First-principles data

When a 2D slab of Sc₂Se₂Te (R-3m, No. 166) (2-layer-thick film) is calculated with rev-vdW-DF2, the electron affinity (EA) is 4.8 eV. When Fe2W2Ni (Cmmm) is calculated with WC (remark: doubtful: it includes the strain energy of another functional's geometry), the formation enthalpy is 0.1 eV atom⁻¹. When B27 TiSi is calculated with r2SCAN, the atomic volume is 15 Å³ per atom. When Mn₄NbTi (P6₃mc, No. 186) is calculated with LDA, the formation enthalpy is -0.3 eV atom⁻¹.